Computed values

atomic F adsorbed on amorphous Al2O3 with 7.2 F per nm², coverage 0.90 per nm² | r2SCAN+rVV10 (remark: not checked against measurements; one small patch, and a learned potential made the glass; the surface is metastable, as it has a lower form; a bond of the surface opens) | adsorption energy (negative if bound) -2.62 eV | adsorption energy per half F2 molecule consumed, free F2 as reference -1.76 eV
SiMe3Cl adsorbed on amorphous SiO2 with 4.1 OH per nm², coverage 0.69 per nm², intact | HSE06-D3//r2SCAN+rVV10 (remark: the same calculation in r2SCAN+rVV10 missed its lab check; one small patch, and a learned potential made the glass; the surface is metastable, as it has a lower form) | adsorption energy (negative if bound) -0.99 eV